DFT results

PBEsol gives Cu3Ni (I4/mmm, no. 139) (-1% strain applied along the [100] axis) (remark: doubtful: the average over energy may be far from the value at the Fermi level itself, and can even change the other way) a density of electronic states g(E) within roughly 0.2 eV on either side of the Fermi level of 0.464 states/eV per atom.